First-principles data

1. trigonal SnIn₂Bi₂CuAu₃ (P3m1): PBE+D3(BJ) DOS within ~0.4 eV of EF 0.380 states/eV per atom
2. rhombohedral nickel sulphide: r2SCAN DOS within ~0.4 eV of EF 0.463 states/eV per atom
3. TaNbCN (Pmm2), P substituting for N (next to 2 Nb and 4 Ta), 25% P: PBEsol DOS within ~0.4 eV of EF 0.364 states/eV per atom
4. BaThTe4 (C2/m), S substituting for Te (next to 1 Te), 1 in 24: r2SCAN DOS within ~0.4 eV of EF 0.107 states/eV per atom
5. Ru4IrCu3Al6 (Amm2), Ga substituting for Al (site 3 of 6), 8.33% Ga: r2SCAN DOS within ~0.4 eV of EF 0.454 states/eV per atom
6. trigonal MoNbS₄ (P3̄m1), As-for-S substitution (As_S) (site 2 of 4), dopant: As, 12.5%: PBE+D3(BJ) DOS within ~0.4 eV of EF 0.356 states/eV per atom
7. orthorhombic SnGaAg₄Cu₂ (Amm2): LDA DOS within ~0.4 eV of EF 0.299 states/eV per atom
8. tetragonal TiTaN₂ (P4/mmm): r2SCAN+rVV10 DOS within ~0.4 eV of EF 0.420 states/eV per atom
9. Ta₂PdS₃Se₃, P-for-Se substitution (P_Se) (site 1 of 3) in a sheet, 1 out of 9: PBEsol DOS within ~0.4 eV of EF 0.197 states/eV per atom
10. monoclinic SnZrSe₄ (C2/m): r2SCAN+rVV10 DOS within ~0.4 eV of EF 0.194 states/eV per atom
11. C14 Laves phase TiFe2 (P63/mmc), Mo substituting for Fe (site 2 of 2), 12.5% Mo: LDA (remark: doubtful: the average over energy may be far from the value at the Fermi level itself, and can even change the other way) DOS within ~0.4 eV of EF 1.382 states/eV per atom
12. zinc-blende SnGe, neutral Ge vacancy (V_Ge), 32 atoms per supercell: r2SCAN DOS within ~0.4 eV of EF 0.228 states/eV per atom
13. PbSiGe2 (P-4m2), Sb substituting for Si, 1 in 8: PBE DOS within ~0.4 eV of EF 0.158 states/eV per atom
14. HfTiN2 (Pmmn), Pb substituting for Ti, 1 in 8: RPBE DOS within ~0.4 eV of EF 0.344 states/eV per atom
15. β-molybdenum(IV) telluride: LDA (VWN) DOS within ~0.4 eV of EF 0.372 states/eV per atom
16. trigonal niobium disilicide (P3₂12): PBE DOS within ~0.4 eV of EF 0.323 states/eV per atom